Computed values

Calculations on Si3GeO8 in Immm with PBE+D3 (remark: doubtful: it includes the strain energy of another functional's geometry) yield a ΔH_mix relative to SiO₂ (P42/mnm) and GeO₂ (P42/mnm) of 18.71 meV/atom.